Compound & Space group & System & Method & EA [eV] & experimental value \\
\hline
MgO & Fm-3m & (001) surface, 10.5 Å film & r²SCAN & 1.15 & MgO (Fm-3m): electron affinity 0.85 eV \\